Simulation summary

Calculations on a (11-20)-oriented surface of trigonal PtSeTe (P3m1) (slab thickness = 5.9 Å) with PET-OMat-S (machine-learned potential) yield a surface formation energy of 0.7 J/m². Calculations on trigonal In2AlP2As (P3m1) with PET-OMAD-S (machine-learned potential) yield an incompressibility of 65 GPa.